Simulation summary

At the r2SCAN+rVV10 level, a surface Si atom (bonded to 2 Si and 3 Ti, and to O of the adsorbate; 0.1 Å above the adsorbate-free surface's top heavy atom) beside adsorbed atomic O on bare C54-TiSi2(001) (coverage 0.64 per nm²) (remark: the thin slab distorts; the surface is metastable, as it has a lower form) shows a shortest Si–Si bond of 2.51 Å, an upper end of the Si–Si bond-length range of 2.53 Å, a min. Si-Ti bond distance of 2.65 Å, a longest Si–Ti bond length of 2.85 Å and a Si–O bond length to the adsorbate of 1.67 Å. At the r2SCAN+rVV10 level, a surface Si atom (bonded to 3 Si, and to O of the adsorbate; 0.8 Å below the adsorbate-free surface's top heavy atom) beside reacted MoO2Cl2 (split into Cl2MoO (on H and Si) and O (on Si)) on Si(111) slab with every first-layer Si singly terminated by H (adsorbed at an areal density of 0.87/nm²) (remark: other products may be lower) shows a shortest Si–Si bond of 2.31 Å, an upper end of the Si–Si bond-length range of 2.36 Å and a Si–O bond length to the adsorbate of 1.72 Å.